Computed values

* BaRhBiO6 (P312): SevenNet-l3i5 (machine-learned potential) shear modulus (Hill average) 30.18 GPa, Young's modulus (Hill average) 79.45 GPa, elastic constant C11 140.4 GPa, elastic constant C12 78.16 GPa, elastic constant C13 43.57 GPa, elastic constant C33 80.26 GPa
* Mg2Ge2PSb2As (C2, monoclinic): PET-OMat-S (machine-learned potential) shear modulus (Hill average) 20.42 GPa, Young's modulus (Hill average) 53.19 GPa, highest zone-centre vibration of the computed cell 326.5 cm⁻¹, energy of mixing from Mg2Ge2PAs3 and Mg2Ge2PSb3 in the C2 structure 19.44 meV/atom, Poisson's ratio (Hill average) 0.302, longitudinal speed of sound in a polycrystal 4.222 km/s
* Co8Ru (I4/mmm, tetragonal): MACE-MPA-0 (machine-learned potential) shear modulus (Hill average) 106.3 GPa, Young's modulus (Hill average) 271.3 GPa, elastic constant C11 366.7 GPa, elastic constant C12 84.32 GPa, elastic constant C13 153.9 GPa, elastic constant C33 295.1 GPa
* Ca8AuBi5 (I-4): PBEsol shear modulus (Hill average) 18.45 GPa, Young's modulus (Hill average) 47.48 GPa, elastic constant C11 75.29 GPa, elastic constant C12 17.55 GPa